compound & space group & method & remark & top zone-centre optical mode [cm^-1] \\
\hline
Cu2ZrP2 & P-3m1 & DFT-r2SCAN & without LO-TO splitting & 351 \\
Ti3Ca2O8 & P63mc & DFT-r2SCAN & has imaginary modes; without LO-TO splitting & 715 \\
Sc2O7Te2 & C2/c & DFT-r2SCAN & has imaginary modes; without LO-TO splitting & 773 \\
AlTaO4 & Pnc2 & DFT-r2SCAN & without LO-TO splitting & 893 \\
Sn3Cs2Sb2S10 & P21/c & r2SCAN+rVV10 & without LO-TO splitting & 366 \\
ordered In2Se2.5S0.5 & C2/m & r2SCAN+rVV10 & has imaginary modes; without LO-TO splitting & 226 \\
Ga2Ca2GeO7 & P21 & DFT-r2SCAN & without LO-TO splitting & 840 \\
AgAsS & Pnma & DFT-r2SCAN & without LO-TO splitting & 394 \\